Q: What does DFT-r2SCAN give for a neutral In antisite on the Bi site (In<sub>Bi</sub>) in CuIn<sub>2</sub>Bi<sub>2</sub> (space group C2/c) (30-atom supercell)?
A: The displacement d<sub>max</sub> of the most displaced host atom is 0.285 Å.

Q: What does DFT-r2SCAN give for neutral O at an interstitial site (O<sub>i</sub>) in Ta<sub>4</sub>V<sub>2</sub>C<sub>3</sub> (space group P3m1) (36-atom supercell)?
A: The displacement d<sub>max</sub> of the most displaced host atom is 0.105 Å.

Task: estimate the DFT-PBEsol result for a neutral missing Co atom (v<sub>Co</sub>) (site 1 of 2) in Fe<sub>3</sub>Co<sub>4</sub> (space group R-3m) (28-atom supercell).
Answer: displacement d<sub>max</sub> of the most displaced host atom 0.083 Å

Task: estimate the DFT-r2SCAN result for a neutral missing S atom (v<sub>S</sub>) (site 2 of 3) in NaAlP<sub>2</sub>S<sub>6</sub> (space group Fdd2) (40-atom supercell).
Answer: displacement d<sub>max</sub> of the most displaced host atom 0.363 Å

Q: What does DFT-r2SCAN give for a neutral As interstitial in SrRhAs (space group P63/mmc) (24-atom cell)?
A: The displacement d<sub>max</sub> of the most displaced host atom is 0.983 Å.

Q: What does DFT-r2SCAN give for a neutral Rb interstitial (Rb<sub>i</sub>) in Rb<sub>2</sub>MgMnF<sub>6</sub> (space group P4/mmm) (30-atom supercell) (remark: not the ground state)?
A: The displacement d<sub>max</sub> of the most displaced host atom is 0.724 Å.

Task: estimate the DFT-HSE06 result for a neutral O interstitial in ThFeH6 (space group R-3m) (32-atom cell).
Answer: displacement d<sub>max</sub> of the most displaced host atom 1.038 Å

Q: What does DFT-r2SCAN give for a neutral N interstitial in hP16-WB3 (space group P63/mmc) (48-atom cell)?
A: The displacement d<sub>max</sub> of the most displaced host atom is 0.283 Å.

Q: What does DFT-r2SCAN give for neutral C at an interstitial site (C<sub>i</sub>) in CoPtNi<sub>3</sub>Al<sub>3</sub> (space group Pm) (24-atom supercell)?
A: The displacement d<sub>max</sub> of the most displaced host atom is 0.373 Å.

Q: What does DFT-r2SCAN give for neutral N at an interstitial site (N<sub>i</sub>) in Y<sub>6</sub>PSe<sub>3</sub>S<sub>2</sub> (space group C2/m) (36-atom supercell)?
A: The displacement d<sub>max</sub> of the most displaced host atom is 0.471 Å.

Task: estimate the DFT-r2SCAN result for a neutral P interstitial in LaRh2P2 (space group P3221) (30-atom cell).
Answer: displacement d<sub>max</sub> of the most displaced host atom 0.791 Å

Q: What does r²SCAN+D3(BJ) give for a neutral Se interstitial in HfTaSe (space group P4/nmm) (24-atom cell)?
A: The displacement d<sub>max</sub> of the most displaced host atom is 0.516 Å.

Task: estimate the DFT-PBEsol result for a neutral Hf interstitial (Hf<sub>i</sub>) in HfMoN<sub>2</sub> (space group P-6m2) (32-atom supercell).
Answer: displacement d<sub>max</sub> of the most displaced host atom 1.742 Å

Q: What does DFT-r2SCAN give for a neutral As vacancy (site 4 of 5) in Al2B4PAs5 (space group Cm) (36-atom cell)?
A: The displacement d<sub>max</sub> of the most displaced host atom is 0.561 Å.

Task: estimate the DFT-r2SCAN result for neutral Ar at an interstitial site (Ar<sub>i</sub>) in Mg<sub>3</sub>Sc<sub>4</sub>Ru (space group P4/mmm) (32-atom supercell).
Answer: displacement d<sub>max</sub> of the most displaced host atom 0.421 Å

Q: What does DFT-r2SCAN give for a neutral missing Y atom (v<sub>Y</sub>) in BaYSe<sub>2</sub>F (space group P4/mmm) (30-atom supercell)?
A: The displacement d<sub>max</sub> of the most displaced host atom is 1.049 Å.